Calculated properties

| compound | system | functional | remark | segregation energy from its most stable form, off the lattice sites beside an empty Si site, in bulk TiSi2 (negative if bound) (most stable site) [eV] |
|---|---|---|---|---|
| C-for-Si substitution at the (113) twin interface in TiSi2 with the C54 structure | one solute atom per 0.72 nm², with a the shortest axis and c the longest | DFT (PBEsol) | not checked against measurements; the solute relaxes over 1 Å off that site | -1.90 |